DFT results

Crystal  Symmetry  Case  Functional  Remark  Result
ordered Ga0.2Al0.8P0.4As0.6  #44  neutral phosphorus vacancy (next to 4 Al), 30-atom simulation cell  BEEF-vdW  -  total spin magnetic moment of the cell 1 μB; largest single-site spin moment (m_max) 0.039 μB
Ga5MgO8  #216  -  GGA-PBEsol  -  reflectance (589 nm) 4.434 %; refractive index at 589 nm 1.175; extinction coefficient k at 589 nm 0.433; refractive index at 193 nm 2.342; extinction coefficient k at 193 nm 0.646
Ta4Mo5  I4/mmm  -  GGA-PBEsol  -  density of states within about 0.4 eV of the Fermi energy 0.670 states/eV per atom
Al2FeZr6  #189  neutral iron antisite on the zirconium site (13-fold site), 27-atom simulation cell  r2SCAN meta-GGA  -  density of states within about 0.4 eV of the Fermi energy 0.948 states/eV per atom; spin polarisation near the Fermi level -6.58 %; total spin magnetic moment of the cell 3.69 μB; largest single-site spin moment (m_max) 3.016 μB
BiInMgSn  #99  -  GGA-PBEsol  -  E_form -0.08 eV atom⁻¹
N7Sc4Y3  #71  carbon-for-nitrogen substitution (site 3 of 4), 1/14 substitution  SOGGA11  doubtful: the moment doesn't fit the electron count, so bands are partly filled on this k-mesh  total spin magnetic moment of the cell 0.751 μB; largest single-site spin moment (m_max) 0.234 μB
BiSe4Te  #2  germanium-for-bismuth substitution, 1/6 substitution  DFT-LDA  -  density of states within about 0.4 eV of the Fermi energy 0.501 states/eV per atom
TaGeTe4  Cmc21  sheet, 1 layer  r2SCAN meta-GGA  doubtful: it includes the strain energy of another functional's geometry  E_form -0.19 eV atom⁻¹
AlP3Si(100) surface  #62  d_slab = 8.8 Å  r2SCAN meta-GGA  doubtful: the cells may differ in a second way, such as a distortion that only some of them made, so their differences needn't come from the stated change  calculated minimum direct band gap 0.974 eV
ordered Ga0.75Al0.25P0.75As0.25  #25  neutral aluminum vacancy (next to 2 As and 2 P), pure-element reservoirs, 32-atom supercell  r2SCAN meta-GGA  -  E_f 4.76 eV
Ag2AsSbSr(100) surface  #129  d_slab = 9.2 Å  GGA-PBEsol  -  density of states within about 0.2 eV of the Fermi energy 0.512 states/eV per atom
Ca3STe2(10-10) surface  #194  d_slab = 3.7 Å  HSE06 hybrid DFT  -  E_vac − E_VBM 4.14 eV
Ag5SeTe2  #15  -  PET-MAD-S 1.6 (machine-learned potential)  -  E_form -0.05 eV atom⁻¹
Cu2NiPt  #139  palladium-for-nickel substitution, 1/8 substitution  r2SCAN meta-GGA  -  a-axis length 3.694 Å; unit cell dimension c 7.281 Å; ⟨d⟩ from the doped site to its 12 NNs 2.638 Å; atomic volume change ΔΩ/Ω_0 1.471 %
Au2Pd3Pt  #123  neutral gold vacancy, 24-atom simulation cell  HSE12s  -  density of states within about 0.4 eV of the Fermi energy 0.800 states/eV per atom
Co6Ti7  #166  neutral titanium vacancy (6-fold site), 52-atom simulation cell  r2SCAN+rVV10  -  density of states within about 0.4 eV of the Fermi energy 1.030 states/eV per atom